HfTi2Te6 (P-31m), -1% biaxial strain in the (0001) plane by rVV10 => mean density of states in a window of roughly ±0.2 eV centred on E$_{F}$ 0.500 states/eV per atom, strain energy E$_{s}$ 1.668 meV atom⁻¹, ⟨σ$_{∥}$⟩ (tension positive) -0.836 GPa